DFT results

Ba2SnZn (space group #11)
functional: r2SCAN+SOC
remark: doubtful: it includes the strain energy of another functional's geometry
formation enthalpy: -0.54 eV atom⁻¹

Ba2Ga6PdPt (space group #166)
functional: GGA-PBEsol
K_0: 74 GPa